Computed values

When TaNbGaC (P-6m2) is calculated with r²SCAN, the wavelength (dip in reflectance) is 560 nm and the reflectance (dip in reflectance) is 46 %.
When AlHf2Nb (P4/mmm) is calculated with r²SCAN, the wavelength (dip in reflectance) is 390 nm and the reflectance (dip in reflectance) is 48 %.
We ran r²SCAN on AlGa4Mg (P6/mmm) and found that its wavelength (dip in reflectance) is 450 nm and its reflectance (dip in reflectance) is 85 %.
We ran r2SCAN+rVV10 on Ba2Zn (I4/mmm) and found that its wavelength (dip in reflectance) is 460 nm and its reflectance (dip in reflectance) is 41 %.